At the HSE06//r2SCAN+rVV10 level, the reaction Br(g) → Br(surface) on initially bare Si0.5Ge0.5(100), with buckled dimers (p(2×2)), after adsorbing 8.2 Br per nm² (1.23 nm² cell) (remark: r2SCAN+rVV10 missed its lab check on metals; a rebuilt layer, which a real surface needn't reach; one random arrangement of the alloy) shows an average reaction energy from zero to this coverage of -2.80 eV.
At the ωB97M-V/SMD//B3LYP-D4 with no outer waters level, the aqueous [Fe(C6H4O2)(OH)(H2O)3] complex (distorted octahedral, sextet, ligand bound by 2 phenolic O; ligand, in any protonation state: catecholate) shows a lowest Wiberg bond order from Fe to the ligand's phenolic O of 0.41, a highest Wiberg bond order from Fe to the ligand's phenolic O of 0.43, a WBI of the Fe–O(hydroxide) bond of 0.51, a min. Fe–O(aqua) Wiberg bond order (WBO) of 0.13 and a highest WBI among the Fe–H2O bonds of 0.16.
According to LAK on r2SCAN geometries, an In atom (neighbours O at 2.05, 2.15, 2.16, 2.26, 2.26 and 2.29 Å; nearest metal Ga at 3.04 Å; 4.52 Å from the defect) at an O vacancy (charge +1; the missing O was bonded to 1 In, 1 Ga and 1 Zn; nearest metals Ga at 1.8 Å, In at 2.1 Å, Zn at 2.7 Å, Zn at 3.0 Å and Ga at 3.4 Å) in InGaZnO4 with an amorphous structure (remark: not checked against measurements; a learned potential made the glass; the isotropic part lacks core polarization; this form is never the stable one in HSE06) has an isotropic hyperfine interaction with the indium-115 nucleus of 51.6 MHz, a principal ¹¹⁵In hyperfine coupling constant of least magnitude of 51.2 MHz, a ¹¹⁵In hyperfine coupling tensor principal component (intermediate in magnitude) of 51.3 MHz and a principal value of A(¹¹⁵In) with the largest magnitude of 52.4 MHz.
According to ωB97M-V//ωB97X-D3(BJ), the gas-phase dissociative ionization e⁻ + AlPhCl2 → AlCl2⁺ + Ph + 2 e⁻ (remark: not checked against measurements) has a thermodynamic threshold (T = 0 K) of 11.85 eV.
According to DFT-r2SCAN, Ge at the Al position in corundum (Al2O3) (q = -1) has a mean QTAIM charge q(O) of 2 atoms 4.2 Å from the centre of the defect of -1.68 e.
At the ωB97M-V//r2SCAN+rVV10 level, SiMe3F adsorbed on amorphous HfO2 with 6.7 OH per nm² (0.84 intact molecules per nm²) (remark: not checked against measurements; one small patch, and a learned potential made the glass) shows an adsorbate binding energy Eb (more negative = stronger binding) of -0.95 eV.
According to transition-state theory on r2SCAN+rVV10, the reaction Hf(NMe2)4 → C8H23HfN4* + H* (by C-H scission; Hf(NMe2)4 = tetrakis(dimethylamido)hafnium) at a full inhibitor layer of chlorotrimethylsilane (bound by SiMe3Cl → SiC3H9* + Cl*; 2.0 per nm²), less one molecule per cell, on bare W(110) (1.48 nm² cell, gas at 10 Pa) (remark: not checked against measurements; an unconfirmed saddle; the inhibitors move aside, over an unknown barrier; with estimated vibrations) has an Arrhenius activation energy at 250 °C, relative to the adsorbed state of 0.40 eV, a log10 of the frequency factor for reaction of the adsorbed molecule in s⁻¹ at 250 °C of 13.1, a log10 of the rate constant from the adsorbed state in s⁻¹ at 250 °C of 9.3, a base-10 logarithm of the reverse rate coefficient in s⁻¹ at 250 °C of 4.8 and a log10 of the fraction of impinging molecules that react at 250 °C of 0.0.
According to transition-state theory on r2SCAN+rVV10, the reaction Mo(cht)(CO)3 → Mo(cht)(CO)2* + CO* (Mo(cht)(CO)3 = tricarbonyl(cycloheptatriene)molybdenum) at a full inhibitor layer of (dimethylamino)trimethylsilane (bound by SiMe3(NMe2) → SiC5H14N* + ½ H2; 2.0 per nm²), less one molecule per cell, on bare (110) face of molybdenum (1.54 nm² periodic slab, gas held at 10 Pa) (remark: not checked against measurements; from a constrained structure, not a true saddle; the product can fall back, so it assumes a further step that takes 1 s; with estimated vibrations) has a lg(r_net / s⁻¹) per site, competing pathways excluded, T = 150 °C of 0.9, a lg(r_net / s⁻¹) per site, competing pathways excluded, T = 250 °C of 0.9 and a lg(r_net / s⁻¹) per site, competing pathways excluded, T = 350 °C of 0.8.
According to DFT-r2SCAN, a pair made of substitutional Sb and O at an interstitial site in c-Si (+1 charge state, slightly distorted from Cs to C1 symmetry) has an O–Si separation averaged over 2 neighbours of the defect's oxygen atom (64-site supercell, single-k-point sampling) of 1.611 angstrom and a net integrated spin magnetization of 0 μB.
At the DFT-r2SCAN level, an O atom (bonded to 2 In and 2 Ga; 3.40 Å from the defect) at an O vacancy holding one H (charge -1; as H on metal; the missing O was bonded to 1 In and 3 Ga; nearest metals In at 2.0 Å, Ga at 2.1 Å, Ga at 2.2 Å, Ga at 2.4 Å and Ga at 3.2 Å) in amorphous In-Ga oxide (In:Ga = 1:2) (remark: such values missed their lab check; a learned potential made the glass; metals trap two of the electrons, and in HSE06 such forms are almost never as stable as charge +1) shows a nuclear quadrupole coupling constant C_Q of ¹⁷O of 4.05 MHz and an asymmetry ηQ of the quadrupole coupling tensor of 0.39.
At the ωB97M-V//ωB97X-D3(BJ) level, gaseous ZrI2 (name: zirconium diiodide) shows a spin multiplicity of the lowest electronic state of 3.
At the HSE06 on r2SCAN geometries level, an In atom (bonded to 5 O at 2.07 to 2.24 Å) in amorphous oxide with a metal composition of In:Ga:Zn = 1:1:2 (defect-free quenched configuration #3) (remark: such values missed their lab check, which had only other elements; a learned potential made the glass) shows a ¹¹⁵In nuclear quadrupole coupling constant (C_Q) of -230 MHz.
According to ωB97M-V//r2SCAN+rVV10, the reaction Mg(acac)* + F* + Sn(acac)2(g) → Mg(acac)2* + SnF(acac)(g) at a top Mg atom (originally bonded to 5 F) on MgF2(110) (simulation cell with a 1.58 nm² cross-section parallel to the surface) (remark: not checked against measurements; a state may be metastable) has a reaction energy ΔE for taking up the ligand of -0.06 eV.
According to optB88-vdW//rev-vdW-DF2, the CH2CHCH2 adsorbate on Cu(111) (remark: the same calculation in rev-vdW-DF2 missed its lab check) has an E_f (vs. CH4(g), H2(g)) of 2.89 eV.
According to transition-state theory on r2SCAN+rVV10, Mo(CO)6 adsorbed on a full inhibitor layer of 1,2,4-triazole (bound by triazole + OH* → C2H2N3* + H2O; 3.4 per nm²), less one molecule per cell, on a-SiO2 (4.1 OH/nm²) (cell footprint 1.45 nm²) (remark: not checked against measurements; one patch of a glass that a learned potential made; the slab has a lower form; with estimated vibrations) has an Arrhenius activation energy for molecular desorption (250 °C) of 0.58 eV, a lg(A/s⁻¹) for desorption of the undissociated molecule, T = 250 °C of 16.4, a log10 of the molecular desorption rate constant in s⁻¹ at 150 °C of 9.5, a log10 of the molecular desorption rate constant in s⁻¹ at 250 °C of 10.9 and a log10 of the molecular desorption rate constant in s⁻¹ at 350 °C of 11.7.
According to DFT-PBEsol, polar orthorhombic (Pca21) ZrO2 with Gd on 6.25% of the cation sites and compensating vacancies on 1.56% of the O sites ((001) film at +3% biaxial strain, one quasi-random Zr30Gd2O63 cell, lowest unconstrained path found for polarization reversal in 32 formula units) (remark: not checked against measurements; the path passes a structure below both polar states) has a polarization reversal barrier of 3.7 meV per formula unit.
According to DFT-PBEsol, the vacancy-mediated jump of one Sn solute atom into an adjacent vacant Ru site in Ru (space group P6_3/mmc, #194) (jump distance 2.7 Å, fractional displacement (1, 1, 0)) (remark: not checked against measurements) has a saddle-point energy relative to the initial state of 0.95 eV.
At the r2SCAN+rVV10 level, magnesium and niobium co-doped GaN, hexagonal BN-like polymorph with planarity enforced, 4.17% and 2.08% of cation sites respectively (σ = 0, single SQS configuration, Ga45Mg2NbN48) (remark: not checked against measurements) shows a lattice constant a of 3.316 angstrom and a cell length c of 4.689 angstrom.
At the RPBE level, a Ru monomer on Au(111) (remark: the same calculation in r2SCAN+rVV10 missed its lab check on barriers) shows a ΔE_hop, easy direction of 0.073 eV.
According to a collision-limit estimate on ωB97M(2)//PBE0-D3(BJ), the gas-phase reaction W(OtBu)5 → W(OtBu)4 + OtBu (remark: not checked against measurements) has an upper bound on log10(k∞/s⁻¹) at 200 °C of -10.3, an upper bound on log10(k∞/s⁻¹) at 300 °C of -4.8 and an upper bound on log10(k∞/s⁻¹) at 400 °C of -1.0.
At the optB88-vdW//rev-vdW-DF2 level, a (210)-oriented NiSi2 surface (space group Fm-3m, #225) (outer planes as cut: Ni/Si2/Ni/Si2 at depths of 0.0/0.6/1.2/1.8 Å) (remark: not checked against measurements; in this method the crystal is unstable against its neighbouring phases) shows a γ_surf (at mid-range chemical potentials) of 1.4 J/m².
According to r2SCAN+rVV10, the reaction Si-O + H2O → Si-OH + H-O of one molecule with one Si-O bond in amorphous-phase Na2Si2O5 (one site chosen for a low-lying TS, bond length 1.57 Å, attacked Si neighbors: 4 O, leaving O neighbors: 1 Si + 3 Na, angles to the bond: 92°, 100°, 147°) (remark: a learned potential made the glass; the attacked bond doesn't fully break) has a computed gamma-point energy gap of the simulation cell at the TS geometry of 3.96 eV and a computed HOMO–LUMO gap of the product cell at Γ of 3.97 eV.
According to DFT-HSE06, a pair made of Mg at the Ga position and H at an interstitial site in β-Ga2O3 (charge-state-specific ground-state geometry) (remark: not checked against measurements) has a relaxation volume in charge state 0 of 4.4 Å3, a slope of the defect formation energy versus biaxial strain in the (001) plane (tensile positive) for charge state 0 of -90 meV/% and a ∂E_form/∂ε for [100] uniaxial loading with free lateral relaxation, tensile strain positive, charge 0 of -43 meV/%.
At the DFT-r2SCAN level, an In atom (bonded to 5 O at 2.07 to 2.18 Å) in a-InGaO (In:Ga = 3:1) (defect-free quenched configuration #3) (remark: such values missed their lab check, which had only other elements; a learned potential made the glass) shows a ¹¹⁵In nuclear quadrupole coupling constant (C_Q) of -208 MHz and an asymmetry ηQ of the quadrupole coupling tensor of 0.54.